We ran PBEsol on Sr<sub>2</sub>AsNbTe<sub>6</sub> (P-3m1, no. 164) and found that its average volume per atom is 31 A^3/atom.

We ran MACE-MPA-0 (machine-learned potential) on ordered Mg<sub>0.125</sub>Zn<sub>0.875</sub>O (Pm, no. 6) and found that its E<sub>form</sub> is -1.7 eV per atom.

When CdAl<sub>2</sub>SiO<sub>6</sub> (P-3m1, no. 164) is calculated with PBE+D3(BJ), the E<sub>form</sub> is -2.2 eV per atom.

When ordered Mg<sub>0.4</sub>Cd<sub>0.2</sub>Zn<sub>0.4</sub>O (R3m, no. 160) (+0.75% isotropic strain within the (10-10) plane) is calculated with PBE, the calculated bandgap energy is 0.6 eV.

When Sr2HfPbO6 (Amm2) is calculated with PBE, the calculated bandgap energy is 1.2 eV.

We ran PBEsol on ordered ZnS<sub>0.75</sub>Se<sub>0.25</sub> (P3m1, no. 156) and found that its harmonic mean of the directional hole effective masses is 0.367 mₑ.

We ran GFN1-xTB (tight binding) on B<sub>4</sub>NPAs<sub>2</sub> (Pmm2, no. 25) (at p = 6 GPa) and found that its average volume per atom is 13 A^3/atom.

We ran PBE on YSc2InN4 (I-4m2) (+2% biaxial strain in the (001) plane) and found that its average volume per atom is 13 A^3/atom.

When SrPbHf2Se6 (Amm2) is calculated with HSE06@PBE, the calculated bandgap energy is 1.3 eV.

When ordered NaTa<sub>0.5</sub>Nb<sub>0.5</sub>O<sub>3</sub> (R3, no. 146) is calculated with MACE-MPA-0 (machine-learned potential), the elastic tensor component C<sub>44</sub> is 47.39 GPa, the isotropic Poisson ratio (VRH) is 0.278, the longitudinal sound velocity v<sub>l</sub> (polycrystalline) is 5.805 km/s, the shear sound speed (polycrystalline) is 3.218 km/s and the Debye temperature derived from elastic moduli is 461.0 K.

When NbReGe2Si2 (Cm) is calculated with MACE-MPA-0 (machine-learned potential), the lowest optical phonon frequency at Γ (imaginary shown as negative) is 100.2 1/cm.

When ZrSi<sub>2</sub>O<sub>6</sub> (C222, no. 21) (+3.6% isotropic strain within the (001) plane) is calculated with r2SCAN (remark: doubtful), the harmonic mean of the directional hole effective masses is 2.370 mₑ.